Calculated properties

With r2SCAN, we obtain for Mn2Fe2PdPt [P2/m] (remark: not the ground state; doubtful: two programs disagree under PBEsol) a maximum spin magnetic moment on a single atom of 3.790 μB. Calculations on Mn4S3Te [Cm] (on the lattice of Cd4S3Te) with HSE12s yield a maximum spin magnetic moment on a single atom of 4.734 μB. With HSE06, we obtain for ZrCo5 [F-43m] a maximum spin magnetic moment on a single atom of 1.956 μB. With r2SCAN, we obtain for ErLuV2O8 [I-4] a maximum spin magnetic moment on a single atom of 2.961 μB.